Q: What does DFT (PBEsol) give for YLu₂F₉ [P-3m1, #164] (remark: doubtful)?
A: The volume is 13.9 A^3/atom.